| Crystal | Symmetry | System | Functional | Remark | Result |
|---|---|---|---|---|---|
| beta-Ga2O3 | C2/m | Mg on Ga's site next to Sn on Ga's site | r2SCAN meta-GGA | - | transition level above valence band (+1/0) -0.07 eV |
| zinc-blende magnesium selenide | No. 216 | N on the Se site | r2SCAN+rVV10 with HSE06 band edges | further charges may be stable | transition level above valence band (0/-1) 1.12 eV; transition level below conduction band (0/-1) 2.55 eV |
| monoclinic HfO2 | P21/c | S on O's site next to Ta on Hf's site | PBE0 | the host may rearrange around S_O–Ta_Hf(+7); S_O–Ta_Hf(+7) may not be converged; S_O–Ta_Hf(+5) may not be converged; the host may rearrange around S_O–Ta_Hf(+5); a level of S_O–Ta_Hf may be missing | transition level above valence band (+7/+5) 1.18 eV |
| o-silicon diphosphide | No. 55 | Si vacancy defect, site 4h at 0.19 0.77 0.5 | HSE06 hybrid DFT | - | transition level above valence band (-1/-2) 1.83 eV; transition level below conduction band (-1/-2) 0.05 eV |
| 3C-silicon carbide | No. 216 | Si vacancy defect | r2SCAN meta-GGA | v_Si(+1) can rearrange into a lower defect; v_Si can rearrange into a lower defect | transition level above valence band (+1/0) -0.09 eV |
| spinel CdSc₂Se₄ | - | Se self-interstitial | r2SCAN+rVV10 with HSE06 band edges | - | transition level above valence band (+1/0) 0.21 eV; transition level below conduction band (+1/0) 1.15 eV |
| Al2 B2 Ca1 O7 | No. 167 | Eu on the Ca site | r2SCAN with HSE06 band edges | - | transition level above valence band (+1/0) 2.81 eV; transition level below conduction band (+1/0) 3.78 eV |
| As4 Ga4 S1 Zn1 | No. 160 | Ga vacancy defect, site 3a at 0 0 0.4 | r2SCAN with HSE06 band edges | further charges may be stable | transition level above valence band (-2/-3) 0.90 eV; transition level below conduction band (-2/-3) 0.52 eV |